crystal; space group; case; theory; remark; result
ZnSnO3 (amorphous); -; reaction Zn-O + H2 → Zn-H + H-O of one molecule with one Zn-O bond, at one 2 Å bond of the attacked ZnO4 unit, selected for low transition-state energy, the leaving O bound to 1 Zn and 2 Sn at 102° and 117° from the bond; r²SCAN+rVV10; "a learned potential made the glass; reducing the cations instead may be far more favourable"; "computed zone-center band gap of the transition-state supercell 1.26 eV; computed product-state energy gap of the cell at the Gamma point 1.17 eV"
the reaction CH3CH(CH3)OH* → CH3CH(CH2)OH* + H* on Ru(0001) precovered with 5.9 CH3 per nm²; -; 1.02 nm² cell; harmonic transition-state theory on r²SCAN+rVV10//rev-vdW-DF2; "the same calculation in rev-vdW-DF2 missed its lab check on clean surfaces' barriers; may be too fast, as any rise to the separated fragments isn't counted"; "lg(k_fwd/s⁻¹) at 200 °C 3.6; lg(k_fwd/s⁻¹) at 300 °C 5.0; lg(k_fwd/s⁻¹) at 400 °C 6.0"
α-AlF3(01-12) at its sixfold site; -; reaction Al* + F* + HNMe2(g) → Al(NMe2)* + HF(g) at a top Al atom (originally bonded to 6 F), 1.92 nm² cell; RPBE//r²SCAN+rVV10; not checked against measurements; reaction energy of the ligand's uptake 1.73 eV
an extra Cl atom in amorphous Ru37Ta37N26; -; in one cell, at the highest saddle of the easiest endless path, with nearby atoms Ru 2.25, Ru 2.26, Ru 2.33, Ru 2.37, Ru 2.44, Ta 2.47 Å away, without zero-point energy; r²SCAN; "not checked against measurements; a site's energy may be too low, if the glass itself settled; a most stable site has a host atom moved to another place, and a lower one may have been missed; an unconverged hop may be higher; for H in metallic glasses such barriers are mostly above the measured ones; a learned potential made the glass"; diffusion activation energy 3.55 eV
Ga on Hf's site near the interface of amorphous HfO2 on amorphous InGa3Zn2O8; -; 1.9 Å into the amorphous HfO2 from interface 1, at a site bonded to 6 O; TASK; "one site in one model; involves a charge at which the stack's own anions bond to each other; not converged with the cell's size; the same calculation in HSE06 missed its lab check"; E(+1/-1) − EV, with EV of amorphous InGa3Zn2O8 0.80 eV
monoclinic Ga2O3; -; Ca(Ga)–Li(i) pair, most stable geometry for each charge state; HSEsol; not checked against measurements; "lowest eigenvalue of the elastic dipole tensor in charge state 0 (positive for lattice expansion) 12.6 eV; median of the three elastic dipole tensor eigenvalues for the defect with charge 0 (positive when the crystal tends to expand) 21.8 eV; maximum eigenvalue of the elastic dipole tensor Pij for q = 0 (positive = expansive) 26.4 eV"
β-Si3N4 (0001) surface with NH2 and NH densities of 6.0 and 6.0 nm⁻², respectively; -; reaction Co(CO)3(NO) → Co(CO)2(NO)* + CO (neutral ligand's displacement), A = 1.50 nm² per surface cell; r²SCAN+rVV10; "not checked against measurements; a higher saddle may lie on the way"; "Ea (relative to the adsorbed state) 1.10 eV; ETS − E(separated reactants) 0.67 eV; activation energy of the reverse reaction starting from the adsorbed products 0.63 eV; Ea,overall incl. desorption (largest energy increase from any state to a later one) 1.10 eV"
indium zinc oxide (amorphous, 1 In per 1 Zn); -; "Zn atom (bonded to 4 O; 2.35 Å from the defect) at interstitial H (charge +1; as a hydroxyl; nearest metals Zn at 2.3 Å, Zn at 2.3 Å, Zn at 2.6 Å, Zn at 2.9 Å and In at 3.0 Å)"; r²SCAN; "not checked against measurements; a learned potential made the glass; without the cell's charged background, about 0.2 eV higher per unit of positive charge; with the core hole its sign may differ"; "Zn 1s XPS binding energy shift (initial-state approximation) referenced to the mean of all Zn sites in the defect-free film 0.17 eV; initial-state Zn 1s core-level binding energy shift relative to the same atom in the defect-free structure 0.07 eV"
phosphorus substituted for silicon at the (103)[010] symmetrical tilt grain boundary in C11b-structured MoSi2; -; 0.99 nm² per solute atom; RPBE; not checked against measurements; minimum segregation energy over all sites, relative to a substitutional site in bulk MoSi2 (negative if bound) 0.02 eV
W; Im-3m, cubic; ordered alloy with zinc at a site fraction x = 1/16 on the tungsten sublattice, uncharged W15Zn ordered cell, symmetry Pm-3m, pulled along [100] under uniaxial stress; PBEsol; -; "tensile Cauchy stress σ at a strain of 15% 23.5 GPa; tensile Cauchy stress σ at a strain of 17.5% 20.9 GPa"
Zr interface diffusion at the Mo(110) ∥ TiN(111) CSL interface (Ti termination); -; coincidence-site match of 14:13 surface cells, θ = 0.8°, TiN strain 0.2%, -2.7%; r²SCAN; "this method missed its lab check; an idealized interface"; E_segr vs the solute in its ground-state site in bulk Mo (<0 = bound) 0.12 eV
reactant complex of the gas-phase ligand exchange Ti(CH3)Cl3 + Al(N(CH3)2)3 → Ti(N(CH3)2)Cl3 + Al(N(CH3)2)2(CH3); -; singlet state; r²SCAN-D4//ωB97X-D3(BJ); not checked against measurements; enthalpy relative to the separated reactants at 298 K -117.0 kJ mol⁻¹